| crystal | symmetry | theory | result |
|---|---|---|---|
| CoNiPd3 | P21/m | r2SCAN with spin–orbit coupling | orbital moments (spins along [401], Co) 0.095 μB; orbital moments (spins along [401], Ni) 0.083 μB |
| KBeCrS$_{3}$ | Cmcm | r2SCAN with spin–orbit coupling | orbital moments (spins along a, Cr) -0.018 μB; orbital moments (spins along b, Cr) -0.016 μB |
| Zr3Fe8Sn | R3m | r2SCAN with spin–orbit coupling | orbital moments (spins along a, Sn) 0.007 μB |
| CoPt$_{2}$ | I4$_{1}$/amd | r2SCAN with spin–orbit coupling | orbital moments (spins along [110], Co) 0.065 μB |